{"formula": "AgCu2SbTe4", "sg": "I-42m", "xc": "r2SCAN+rVV10", "elastic modulus c11 [GPa]": 67.2, "elastic modulus c12 [GPa]": 46.6, "elastic modulus c13 [GPa]": 45.2, "elastic modulus c33 [GPa]": 68.1, "elastic modulus c44 [GPa]": 23.9, "elastic modulus c66 [GPa]": 26.2}
{"formula": "Au6Pd7Ca4", "sg": "Im-3m", "xc": "r2SCAN", "Vzz(Ca) [×10²¹ V/m²]": 0.35, "Ca quadrupolar asymmetry parameter ηQ": 0.00, "magnitude of CQ(Ca) [MHz]": 0.343, "highest pure quadrupole resonance frequency of calcium [MHz]": 0.074}
{"formula": "C2H4K2N8O2", "sg": "P21/c", "xc": "r2SCAN+rVV10", "per-atom electron population of the occupied K(3p) states": 6.0, "occupied K 3p band centre relative to the VBM [eV]": -11.31, "per-atom electron population of the occupied C(2p) states": 2.5, "occupied C 2p band centre relative to the VBM [eV]": -5.83, "per-atom electron population of the occupied O(2p) states": 5.1, "occupied O 2p band centre relative to the VBM [eV]": -3.17}
{"formula": "IrFe3Nb2", "sg": "P63/mmc", "xc": "r2SCAN", "interband ε2 averaged over 800–2500 nm": 69}
{"formula": "Li2KSiF8", "sg": "P-1", "xc": "r2SCAN", "energy above the ground-state hull [meV atom⁻¹]": 57, "cohesive energy (E_coh) [eV per atom]": 4.34, "density ρ [g/cm³]": 2.63}
{"formula": "OsHfGe", "sg": "P-62m", "xc": "r2SCAN", "ε1 at 633 nm": 11, "imaginary part of the dielectric function at 633 nm": 11}
{"formula": "WGaInO6", "sg": "P-31c", "xc": "r2SCAN", "Pugh's ratio B/G": 2.34, "speed of sound (longitudinal) [km/s]": 6.15, "transverse sound velocity [km/s]": 3.21, "Debye velocity [km/s]": 3.59, "Debye temperature θD [K]": 475, "κL,min [W/m-K]": 1.4}
{"formula": "Pt6Cu5B", "sg": "Immm", "xc": "r2SCAN", "CIELAB lightness": 81, "CIELAB a*": 1, "CIELAB b* (+ yellow, − blue)": 1, "chroma C*": 1}